Calculated properties

Compound & Symmetry & Method & Energy spacing of the two uppermost valence bands [eV] \\
\hline
monoclinic F4LiPbTl & P21/m & r2SCAN meta-GGA & 0.00 \\